Calculated properties

With r2SCAN+rVV10, we obtain for monoclinic CaO₂ (C2/c, #15) a bulk modulus of 107 GPa.
Calculations on orthorhombic Li₄TiO₄ (Cmcm, #63) with r2SCAN+rVV10 yield a bulk modulus of 89 GPa.